Computed values

- splitting of chemisorbed AlFI2 into adsorbed AlI2 and a fluorine adatom on Al-terminated Ni2Al3(10-11): rev-vdW-DF2 (remark: this method missed its lab check) activation energy (Ea) relative to the adsorbed reactant state 0.55 eV, ETS relative to the gas-phase reactant -2.23 eV
- elementary step Si2H6* → SiH3SiH2* + H* on Cl-covered Rh(211) with 5.6 preadsorbed Cl atoms per nm², slab cell with a surface area of 1.07 nm²: r²SCAN+rVV10//rev-vdW-DF2 (remark: the same calculation in rev-vdW-DF2 missed its lab check on clean surfaces' barriers; an adsorbed state may be short-lived; only a state on top of the layer, and a chemisorbed one may have been missed; it may split as it lands; the saddle has no imaginary mode on a rigid slab; the saddle is mainly another motion than the bond's breaking; the slab's lower magnetic state isn't used) activation energy (Ea) relative to the adsorbed reactant state 0.06 eV
- the reaction SiH2Cl2* → SiH2Cl* + Cl* on Si-terminated CoSi2(111) precovered with 0.7 iPr-dad per nm², 1.49 nm² cell, iPr-dad: 1,4-diisopropyl-1,4-diazabutadiene: r²SCAN+rVV10//rev-vdW-DF2 (remark: the same calculation in rev-vdW-DF2 missed its lab check on clean surfaces' barriers) activation energy (Ea) relative to the adsorbed reactant state 0.66 eV, activation energy of the reverse reaction from the separately adsorbed products 1.72 eV, ETS relative to the gas-phase reactant 0.22 eV
- reaction Ir(cod)(Cp)* → Ir(cyclo[CCH2CH2CHCHCH2CH2CH])(Cp)* + H* on Ir(111) precovered with 5.6 CO per nm², 1.61 nm² cell, cod: 1,5-cyclooctadiene: RPBE//rev-vdW-DF2 (remark: the reactant is unbound in this method, so this means little) activation energy (Ea) relative to the adsorbed reactant state 1.55 eV